With DFT-r2SCAN, we obtain for the neutral Vac$_\text{Fe}$ defect in FeCo$_{2}$Pd$_{3}$ (P4/mmm, #123) (under iron-rich conditions) a formation energy of 2.36 eV.

Calculations on the neutral Vac$_\text{K}$ defect in RbKSi$_{2}$ (I4$_{1}$/acd, #142) (under potassium-rich conditions) with DFT-r2SCAN yield a formation energy of 1.44 eV.

With DFT-r2SCAN, we obtain for a neutral N vacancy in MnTaN2 (Cmcm) (N-rich) a formation energy of 2.15 eV.

Calculations on a neutral Zn vacancy in Zn24S23 (Pm) (Zn-rich) with DFT-r2SCAN yield a formation energy of 0.57 eV.

With r2SCAN+U, we obtain for a neutral O vacancy in MnTe2O5 (Pbcn) (O-rich) a formation energy of 3.02 eV.

With DFT-r2SCAN, we obtain for a neutral Cu vacancy in Cu1 La3 Se3 Sn1 (Cc, no. 9) (μ_Cu at the Cu-rich limit) a formation energy of 0.21 eV.

With HSE06+D3, we obtain for the neutral Vac$_\text{Te}$ defect in ScAlTe$_{3}$ (Cmc2$_{1}$, #36) (under tellurium-rich conditions) a formation energy of 3.16 eV.

Calculations on the neutral Vac$_\text{Bi}$ defect in Bi$_{2}$SiS$_{4}$ (Ccce, #68) (under bismuth-rich conditions) with r2SCAN+rVV10 yield a formation energy of 0.57 eV.

With r2SCAN+rVV10, we obtain for the neutral Vac$_\text{N}$ defect in CaInN (P4/nmm, #129) (under nitrogen-rich conditions) a formation energy of 0.64 eV.

Calculations on the neutral Vac$_\text{Cd}$ defect in Cd$_{4}$Zn$_{12}$S$_{15}$ (I-43m, #217) (under cadmium-rich conditions) with r2SCAN+rVV10 yield a formation energy of 2.57 eV.

Calculations on the neutral Vac$_\text{C}$ defect in W$_{5}$ReC$_{6}$ (P-62m, #189) (under carbon-rich conditions) with DFT-r2SCAN yield a formation energy of 3.18 eV.

With DFT-r2SCAN, we obtain for the neutral Vac$_\text{O}$ defect in WMoO$_{6}$ (P3, #143) (under oxygen-rich conditions) a formation energy of 3.09 eV.

With r2SCAN+U, we obtain for a neutral O vacancy in Y3Fe3Sc2O12 (Ia-3d) (O-rich) a formation energy of 4.79 eV.

Calculations on a neutral O vacancy in HfGeO4 (I41/a) (O-rich) with DFT-HSE06 yield a formation energy of 4.30 eV.

Calculations on the neutral Vac$_\text{Mn}$ defect in La$_{3}$MnSi$_{5}$ (P-62m, #189) (under manganese-rich conditions) with DFT-r2SCAN yield a formation energy of 0.57 eV.

With DFT-r2SCAN, we obtain for a neutral N vacancy in Ca1 N2 Sn1 (R-3m, no. 166) (μ_N at the N-rich limit) a formation energy of 3.08 eV.

Calculations on the neutral Vac$_\text{O}$ defect in NiHf(BO$_{3}$)$_{2}$ (R-3, #148) (under oxygen-rich conditions) with r2SCANh yield a formation energy of 6.77 eV.

Calculations on a neutral O vacancy in RbNbTeO6 (Ima2) (O-rich) with DFT-r2SCAN yield a formation energy of 2.35 eV.

Calculations on the neutral Vac$_\text{O}$ defect in Mg$_{2}$HfTiO$_{6}$ (R3, #146) (under oxygen-rich conditions) with r2SCAN+U yield a formation energy of 6.87 eV.

With DFT-r2SCAN, we obtain for a neutral O vacancy in K2BaHfW2O9 (P3m1) (O-rich) a formation energy of 6.58 eV.

Calculations on the neutral Va$_\text{Ag}$ defect in RbAgCuVTe$_{4}$ (Ama2, #40) (under silver-rich conditions) with DFT-r2SCAN yield a formation energy of 0.68 eV.

With r2SCAN+U, we obtain for the neutral Vac$_\text{O}$ defect in Cs$_{2}$CrO$_{4}$ (Pnma, #62) (under oxygen-rich conditions) a formation energy of 3.84 eV.

With DFT-r2SCAN, we obtain for the neutral Vac$_\text{Ga}$ defect in BiGaO$_{3}$ (Pcca, #54) (under gallium-rich conditions) a formation energy of 7.72 eV.

With r2SCAN+rVV10, we obtain for the neutral Vac$_\text{Ag}$ defect in Li$_{2}$Ag$_{8}$Pb$_{5}$Mg$_{5}$S$_{20}$ (I-4, #82) (under silver-rich conditions) a formation energy of 1.04 eV.